Simulation summary

[r2SCAN ΔSCF on r2SCAN+rVV10 geometries] bare NiAl(110), surface Ni atom (bonded to 6 Al and 4 Ni, and to Ti of the adsorbate; 0.1 Å below the adsorbate-free surface's top heavy atom) beside intact adsorbed TiI4, coverage 1.08 per nm² (remark: its lab check passed, but had no case like this; at best metastable, as a reacted form is lower): nickel 2p3/2 electron binding energy below the Fermi level after calibration against a single experimental peak = 853.41 eV, Ni 2p3/2 chemical shift referenced to the substrate's own Ni 2p3/2 line = 0.54 eV, initial-state term of ΔEB(Ni 2p3/2) relative to the substrate line = 0.67 eV, final-state contribution to the Ni 2p3/2 core-level shift relative to the substrate peak = -0.13 eV
[PBEsol ΔSCF on r2SCAN+rVV10 geometries] bare Pnma-NiSi(010) (shortest cell edge along b), surface Ni atom (bonded to 5 Si, and to Cl and Ti of the adsorbate; 0.3 Å above the adsorbate-free surface's top heavy atom) beside reacted TiCl4 (split into Cl3Ti (on Ni and Si) and Cl (on Si)), coverage 0.89 × 10¹⁴ cm⁻² (remark: its lab check passed, but had no case like this; the thin slab distorts; the surface is metastable, as it has a lower form; its calibration, in a metal, may not carry over; other products may be lower): nickel 2p3/2 electron binding energy below the Fermi level after calibration against a single experimental peak = 852.77 eV